DFT results

With RPBE//rev-vdW-DF2, we obtain for CH3C(O)2CC(CH)O adsorbed on Ru(10-15) (remark: the same calculation in rev-vdW-DF2 missed its lab check) a formation energy (against CH4(g), H2O(g) and H2(g)) of 7.53 eV.